Simulation summary

According to r²SCAN-D4//ωB97X-D3(BJ), the reactant complex of the gas-phase reaction Hf(MeCp)2(CH3)2 + Si(O)(OSiH3)2 → Hf(OSi(CH3)(OSiH3)2)(MeCp)2(CH3) (singlet; second reactant: a molecular model of a silanone, which is an Si=O; surface modeled: silica) (remark: not checked against measurements) has an enthalpy at 298 K relative to the separated reactants of -106.1 kJ/mol. According to r²SCAN-D4//ωB97X-D3(BJ), the pre-reaction complex of the gas-phase ligand exchange AlCl3 + Al(C2H5)3 → Al(C2H5)Cl2 + Al(C2H5)2Cl (singlet) (remark: not checked against measurements) has an enthalpy at 298 K relative to the separated reactants of -55.9 kJ/mol. At the r²SCAN-D4//ωB97X-D3(BJ) level, the product complex of the gas-phase protolysis Cu(Me-amd) + HI → CuI + HMe-amd (singlet; HMe-amd: N,N'-dimethylacetamidine, Me-amd: N,N'-dimethylacetamidinate) (remark: not checked against measurements) shows an enthalpy at 298 K relative to the separated reactants of -317.9 kJ/mol. According to r²SCAN-D4//ωB97X-D3(BJ), the reactant complex of the gas-phase reaction HfCp2Cl2 + SiH(OSiH3)3 → Hf(Si(OSiH3)3)Cp2Cl + HCl (singlet; second reactant: a molecular model of a hydride; surface modeled: silica) (remark: not checked against measurements) has an enthalpy at 298 K relative to the separated reactants of -23.3 kJ/mol.